Calculated properties

[RPBE//r²SCAN+rVV10] fluorine-terminated (0001) surface of α-quartz SiO₂ (9.7 F atoms per nm²), etch step (*O)SiF3 + HCl(g) → *OH + SiClF3(g) (HCl breaking the last Si-O back bond; once the site has reacted with 1 HF), 1.44 nm² surface cell (remark: not checked against measurements): adsorption energy E_ads before reaction (negative = exothermic) = 0.08 eV, energy of reaction for infinitely separated reactants and products = -0.25 eV, relative energy of the adsorbed product state (separated reactants = 0) = -0.05 eV, desorption energy of the gas-phase product = -0.21 eV
[r²SCAN + transition-state theory with a kT/h prefactor] oxygen atom at a regular site near the amorphous HfO₂/amorphous In₃GaZn₂O₈ interface, 0.5 Å into the amorphous In3GaZn2O8 from interface 1, total charge +1, reaction: O-H → H on another O, sought towards the channel's middle (remark: one path at one site in one model; not checked against measurements): log10 of the reverse-reaction rate per second with zero-point vibrational energy correction, 125 °C = 7.0, log10 of the reverse-reaction rate per second with zero-point vibrational energy correction, 400 °C = 9.7